DFT results

crystal; case; theory; remark; mean H-O ICOHP for added hydrogen bonded to 1 O [eV]; mean hydrogen–oxygen bond order (ICOBI) for added hydrogen bound to 1 O
initially adsorbate-free monoclinic HfO₂(1̄11) after uptake of 10.7 HBr per nm²; 1.31 nm² cell; r2SCAN+rVV10; "a rebuilt layer, which a real surface needn't reach; from a provisional projection"; -8.27; 0.66